Computed values

[Meep, on r²SCAN] InPtLa [P6̄2m, #189]: image contrast of the mask's dense lines = 93.3 %, mask-induced best-focus difference between two pitches = 13.1 nm
[r²SCAN, quasi-harmonic to first order] Cu4TiTe4 [I-42m]: average linear CTE at 300 K (r2SCAN) = 14.3 10⁻⁶/K, linear thermal expansivity α averaged from 300 K to 1000 K using the r2SCAN meta-GGA = 14.8 10⁻⁶/K, average Grüneisen parameter at 300 K (r2SCAN) = 1.44, r2SCAN thermal pressure coefficient at 300 K = 2.39 MPa/K